{"formula": "Co3Ni4Al7", "sg": "P4mm", "case": "Fe substituting for Al (site 1 of 7), 14.3% Fe", "xc": "r²SCAN", "remark": "doubtful: the cells may be in different spin or electronic states, so their differences needn't come from the stated change", "doped-site bond distance d_avg, averaged over the 8 nearest neighbours [Å]": 2.478, "relative variation of the volume per atom [%]": 0.218}
{"formula": "orthorhombic TiTaW₄", "sg": "Cmmm, orthorhombic", "xc": "GAM", "density of states within about 0.4 eV of the Fermi energy [states/eV per atom]": 0.771}
{"formula": "Pt2Cu2Al", "sg": "R-3m", "case": "Au substituting for Pt, 1 in 14", "xc": "N12", "remark": "doubtful: it includes the strain energy of another functional's geometry", "substitutional energy [eV]": 0.3}
{"formula": "orthorhombic Zr₂Sn", "sg": "Pnma, orthorhombic", "xc": "mTASK", "density of states within about 0.4 eV of the Fermi energy [states/eV per atom]": 0.705}
{"formula": "trigonal ordered Hf₀.₅Zr₀.₅Se₁.₂₅Te₀.₇₅", "sg": "P3m1, trigonal", "xc": "r2SCAN+D3(BJ)", "cell length a [Å]": 3.836, "lattice parameter c [Å]": 25.73}
{"formula": "Ga2PSb", "sg": "Cm", "case": "(010) surface, 8.2 Å film", "xc": "HSE06", "average nearest-neighbour interatomic distance [Å]": 2.419, "geometric slab thickness excluding atomic radii [Å]": 6.968, "smallest interatomic separation [Å]": 2.323}
{"formula": "Mg2Zn5STe6", "sg": "R3m", "case": "neutral Te vacancy (site 1 of 6), 42-atom cell, from the pure elements", "xc": "optPBE-vdW", "remark": "doubtful: it includes the strain energy of another functional's geometry", "formation energy E_f [eV]": 2.5}
{"formula": "cubic MnRhCoZn (110)", "sg": "F4̄3m, cubic", "case": "slab thickness = 4.1 Å", "xc": "LDA", "remark": "doubtful: it includes the strain energy of another functional's geometry", "surface energy σ [J/m^2]": 2.7}